Calculated properties

Y2CoAl8 (P4/mmm, No. 123) by r2SCAN+rVV10 (remark: without LO-TO splitting) → top zone-centre optical mode 401 cm⁻¹
CoPdNi (P3m1, No. 156), -2% biaxial strain in the (11-20) plane by DFT (PBE) → cell parameter a 2.605 Å, cell parameter along the c axis 6.170 Å, theoretical density 10.07 g/cm^3, average nearest-neighbor distance 2.473 Å, minimum first-shell distance around Ni 2.408 Å, distance from Ni to its farthest first-shell neighbor 2.679 Å